| Formula | Symmetry | System | Functional | Remark | Result |
|---|---|---|---|---|---|
| Ti-site co-substituted SrTiO3 perovskite (1 Zn + 2 Nb, 4-f.u. cell) | - | lowest arrangement found, stress-free, space group P1, pseudocubic axes a ≤ b ≤ c, single domain at 0 K and fixed strain | DFT (LDA) | the same calculation in r2SCAN+rVV10 missed its lab check; a very soft mode makes the permittivity uncertain along one axis; the cell is polar, so this may be a frozen ferroelectric's response; omits the quantum motion that keeps real SrTiO3 non-polar | mean static relative permittivity 191; static dielectric tensor component ε_aa 298; static dielectric tensor component ε_bb 100; zero-frequency relative permittivity for E ∥ c 174 |
| the reaction PF3* → PF2* + F* on Al-terminated RuAl(100) | - | - | rev-vdW-DF2 | not checked against measurements; an adsorbate has partly split | reaction energy for separately adsorbed reactants and products -0.43 eV |
| bare TiN(100) surface | - | ordered monolayer of the alkyne C10H18 (R-C≡CH → RCC* + ½ H2, R = octyl), 4.48 molecules per nm², 2 per cell | rev-vdW-DF2 | - | number of gauche dihedrals in the tail chains 0 per cell; average number of bonds formed with the substrate 1 per molecule; mean d(C_mol–Ti_surf) 2.07 Å |
| F-adsorbed Cu(110) (θ = 2.8 F/nm², initially adsorbate-free surface) | - | removal of one surface atom as CuF2(g), 0.72 nm² cell | RPBE//r²SCAN+rVV10 | not checked against measurements; an upper bound | minimum removal energy over the sites sampled, any ligands coming from the surface 3.14 eV |
| amorphous form of Ga2O3 | - | O atom (bonded to 4 Ga at 1.94 to 2.30 Å), defect-free, quenched sample 1 | LAK on r²SCAN geometries | such values missed their lab check; a learned potential made the glass | ¹⁷O quadrupolar coupling constant C_Q -3.43 MHz |
| clean TiN(100) versus amorphous SiO2 with a surface OH density of 4.1 per nm² | - | initial uptake of bis(tert-butylimido)bis(dimethylamido)molybdenum with no inhibitor, precursor at 10 Pa | transition-state theory on r²SCAN+rVV10 (no better than guessing on published processes) | this method missed its lab check on sticking probabilities; first steps on ideal surfaces, not a film's selectivity; one patch of a glass that a learned potential made; the slab has a lower form; this approach missed its lab check on selectivity; uptake on SiO2 may be too high; uptake on TiN(100) may be too high | log₁₀ of the uptake-rate ratio of TiN(100) to SiO2 at 150 °C 0.0; log₁₀ of the uptake-rate ratio of TiN(100) to SiO2 at 250 °C 0.0; log₁₀ of the uptake-rate ratio of TiN(100) to SiO2 at 350 °C 0.0 |
| the gas-phase dissociation Rh(hfac)(cod)⁺ → Rh(hfac)⁺ + cod | - | cod: 1,5-cyclooctadiene, hfac: hexafluoroacetylacetonato | ωB97M-V//ωB97X-D3(BJ) | not checked against measurements | ΔE of dissociation at 0 K 4.23 eV |
| amorphous Al2O3 with 7.2 OH per nm² | - | Mo(CO)6 adsorbed on a full inhibitor layer of butyl(dimethylamino)dimethylsilane (bound by SiMe2(nBu)(NMe2) + H* → SiC6H15* + C2H7N; 2.7 per nm²), less one molecule per cell,, 1.11 nm² cell | ωB97M-V//r²SCAN+rVV10 | not checked against measurements; one patch of a glass that a learned potential made; the reference layer relaxed to a lower form; the slab has a lower form | energy of molecular adsorption, with negative values meaning bound -0.52 eV |
| Cl/Ru(11-20) (hcp Ru) at 3.8 Cl atoms/nm² after random deposition and annealing | - | mean of 2 samples, 80 Å² surface cell | PBEsol + Boltzmann transport | the same calculation in r2SCAN missed its lab check; the samples are probably one ordered structure | surface diffuseness 1 − p (0 = fully specular) 0.774; current-direction-averaged slope of film resistivity versus inverse thickness per surface, thick-film limit 5.99 μΩ cm nm; surface-scattering contribution to the resistivity–thickness product per surface, thick-film limit, current along [0001] 3.12 μΩ cm nm; surface-scattering contribution to the resistivity–thickness product per surface, thick-film limit, current along [1-100] 8.86 μΩ cm nm |
| non-crystalline In-Zn oxide of metal composition In:Zn = 1:1 | - | 90 O atoms, defect-free, quenched sample 2 | DFT-r2SCAN | not checked against measurements; a learned potential made the glass | initial-state ΔBE(O 1s), avg. of the 5 atoms bonded to 2 In + 1 Zn vs. avg. of all O -0.09 eV; initial-state ΔBE(O 1s), avg. of the 26 atoms bonded to 2 In + 2 Zn vs. avg. of all O 0.07 eV; initial-state contribution to the oxygen 1s binding-energy shift, averaged over the 5 atoms bonded to 3 In and referenced to the average of all oxygen atoms -0.14 eV; initial-state ΔBE(O 1s), avg. of the 19 atoms bonded to 3 In + 1 Zn vs. avg. of all O -0.04 eV; initial-state contribution to the oxygen 1s binding-energy shift, averaged over the 9 atoms bonded to 4 In and referenced to the average of all oxygen atoms 0.12 eV; initial-state ΔBE(O 1s), avg. of the 5 atoms bonded to 1 In + 2 Zn vs. avg. of all O -0.21 eV |
| tungsten | Im-3m, no. 229 | freestanding NW (wire axis ∥ [111], D = 0.61 nm), 5 atoms per repeat, 300 K, current along the wire | RPBE on rescaled r²SCAN geometries | not checked against measurements | ballistic Landauer conductance 6.18 G₀; Sharvin conductance per unit cross section G_Sh/A 1.62 ×10¹⁵ S/m²; Sharvin conductance per unit area relative to the bulk value 1.88; σ/σ_bulk (same constant τ) 1.14 |
| gaseous GeHFCl2⁺ | - | doublet, cation of: dichlorofluorogermane | ωB97X-D3(BJ) | - | internuclear separation R(Ge–H) 1.509 Å; internuclear separation R(Ge–F) 1.683 Å; center-to-ligand Ge-Cl separation 2.171 Å; Cl–Ge–Cl angle 76 degrees; angle Cl-Ge-F 109 degrees; angle Cl-Ge-H 118 degrees |
| NbAs | I41md | free-standing 0.59 nm thick (001) film, 4 atomic layers, unlike faces with the top one Nb-terminated, with 8.3 O atoms/nm² adsorbed in an ordered layer on the top face, 300 K, current along the more conductive in-plane <100> axis | PBEsol + non-self-consistent spin-orbit coupling on rescaled r²SCAN geometries | not checked against measurements | ballistic electrical conductance per unit transverse length 3.92 G₀/nm; Sharvin conductance per unit cross section G_Sh/A 0.520 ×10¹⁵ S/m²; Sharvin conductance per unit area relative to the bulk value 11.2; σ/σ_bulk (same constant τ) 12.0 |
| amorphous Si3N4 with 4.3 NH2 and 4.3 NH per nm² | - | HfCl4 adsorbed on a full inhibitor layer of benzenethiol (bound by PhSH + NH2* → C6H5S* + NH3; 3.4 per nm²), 1.16 nm² cell | transition-state theory on optB88-vdW//r²SCAN+rVV10 | not checked against measurements; one patch of a glass that a learned potential made; the slab has a lower form; with estimated vibrations | log10(k_des/s⁻¹) for molecular desorption at 150 °C 10.8; log10(k_des/s⁻¹) for molecular desorption at 250 °C 11.9; log10(k_des/s⁻¹) for molecular desorption at 350 °C 12.6 |
| boron-doped Ga0.75Sc0.25N, hexagonal BN-like polymorph with planarity enforced, 8.33% cation-site doping | - | stress-free, one quasi-random Ga32Sc12B4N48 cell | r²SCAN+rVV10 | - | ECN of N 3.1; average bond distance of N to its bonded neighbors 1.872 Å |
| pair of neutral Rb and Te atoms in vacuum | - | lowest electronic state found, relative to the separate atoms | scalar-relativistic ωB97M-V | not checked against measurements | interaction potential at an internuclear distance of 0.7 Å 976.6 eV; interaction potential at an internuclear distance of 0.8 Å 593.8 eV; interaction potential at an internuclear distance of 0.9 Å 373.6 eV; interaction potential at an internuclear distance of 1 Å 245.5 eV; interaction potential at an internuclear distance of 1.1 Å 166.9 eV; interaction potential at an internuclear distance of 1.2 Å 115.6 eV |